Calculated properties

When tetragonal Mo5Pt4 (I4/mmm) is calculated with PET-OMAD-S (machine-learned potential), the ΔH_f is -0.2 eV atom⁻¹.

When oxygen on the boron site (6-fold site) in hexagonal B4Ir3Zr (P6_3/m) (1/16 substitution) is calculated with r²SCAN, the unit-cell edge length a is 7.576 Å, the length of lattice vector c is 3.577 Å, the mean distance between the dopant and its 6 nearest neighbours is 2.249 Å and the ΔV_atom/V_atom is 1.030 %.

When the (010) surface of KCN (Cc) (4.4 Å film) is calculated with PBEsol, the CBM depth below vacuum is 1.1 eV.

When a neutral fluorine vacancy defect in tetragonal CeFS (P4/nmm) (24-atom supercell, elemental reference states) is calculated with PBEsol, the formation enthalpy is 5.4 eV.

When P substituting for O (3-fold site) in fergusonite LuNbO4 (C2/c) (1 in 16) is calculated with HSE06, the calculated width of the largest electronic gap close to E_F is 1.429 eV, the calculated energy separation between the highest filled and lowest empty states is 1.429 eV, the total magnetic moment per cell is 1 μ_B and the highest spin magnetic moment among all atomic sites is 0.428 μ_B.

When tetragonal Nb3Ru (P4/mmm) is calculated with HSE06, the DOS within ~0.4 eV of E_F is 0.460 states/eV per atom.

When a neutral tantalum self-interstitial in trigonal HfS6TaZr (P312) (supercell of 27 atoms) is calculated with LDA, the DOS within ~0.4 eV of E_F is 0.370 states/eV per atom.

We ran r²SCAN on orthorhombic CsTe2Y (Cmcm) and found that its unit-cell edge length a is 4.544 Å, its lattice constant b is 7.860 Å, its length of lattice vector c is 17.82 Å, its density ρ is 4.979 g cm⁻³, its average distance from each atom to its closest neighbor is 3.292 Å and its average distance d_avg from Y to the 6 nearest atoms is 3.120 Å.

When cobalt on the ruthenium site in orthorhombic La3Ru (Pnma) (1/8 substitution) is calculated with MACE-MPA-0 (machine-learned potential), the substitution energy E_sub is 0.5 eV.

When Ni5Cu3Au (Imm2) is calculated with EAM (force field), the K_0 is 138 GPa.

We ran HISS on the (11-20) surface of YHfPt4Ga2 (P-6m2) (6.4 Å film) (remark: doubtful: it includes the strain energy of another functional's geometry) and found that its specific surface energy is 1.7 J/m².

We ran r²SCAN on monoclinic Ag2Al2STe3 (C2) and found that its K_0 is 50 GPa.